Computed values

Q: What does HSE give for SrCaNBr in R-3m?
A: The theoretical E_g (direct) is 3.235 eV.

Q: What does HSE give for KAg2VO4 in I-42m?
A: The theoretical E_g (direct) is 3.131 eV.